Calculated properties

Ni2ZnSeO6 (R-3), temperature: 300; Boltzmann equation in the hybrid HSE06 (remark: without scattering by spins); mean lattice thermal conductivity at 300 K by the Boltzmann equation in HSE06: 5.14 W/(m K); lattice thermal conductivity in its worst direction at 300 K by the Boltzmann equation in HSE06: 1.92 W/(m K); ratio of the best direction's lattice thermal conductivity to the worst's at 300 K by the Boltzmann equation in HSE06: 3.51